Computed values

HSE06 on r2SCAN+rVV10 geometries predicts that 1L α-In2Se3 (+4% equibiaxial strain, relaxation seeded with a polar structure, top/bottom metal coordination 6/4) (remark: not checked against measurements) has an out-of-plane 2D polarization (positive upward) of -11.56 pC/m and an electrostatic potential step (vacuum above minus below) of -1.305 V. harmonic transition-state theory on RPBE//rev-vdW-DF2 gives SiHI(ads) → SiI(ads) + H(ads) on Si-terminated Mo5Si3(110) a log10 of the forward rate constant in s⁻¹ (200 °C) of 9.5, a log10 of the forward rate constant in s⁻¹ (300 °C) of 10.1, a log10 of the forward rate constant in s⁻¹ (400 °C) of 10.5 and a log10 of the backward rate constant in s⁻¹ (300 °C, per site at unit coverages) of 7.6. transition-state theory on ωB97M-V//r2SCAN+rVV10 with a CCSD(T) cluster correction predicts that the reaction PH2* → PH* + H* (decomposition of an adsorbed fragment; the group's H moves to a surface Si atom that is two bonds from its site) at two neighbouring atoms of a step's edge (Si-PH2 and bare Si) on otherwise H-covered 4H-SiC(000-1) with bilayer steps (2.62 nm² cell) (remark: r2SCAN+rVV10 missed its lab check on barriers) has a log10 of the rate constant of crossing the barrier in s⁻¹ (1100 °C) of 11.1, a log10 of the rate constant of crossing the barrier in s⁻¹ (1350 °C) of 11.4 and a log10 of the rate constant of crossing the barrier in s⁻¹ (1600 °C) of 11.6. a collision-limit estimate on CCSD(T)//PBE0-D3(BJ) predicts that the gas-phase reaction YCl2(OSiMe3) → YCl2 + OSiMe3 (remark: not checked against measurements) has a log10 of an upper bound on the high-pressure rate constant in s⁻¹ (200 °C) of -44.7, a log10 of an upper bound on the high-pressure rate constant in s⁻¹ (300 °C) of -33.6 and a log10 of an upper bound on the high-pressure rate constant in s⁻¹ (400 °C) of -25.8.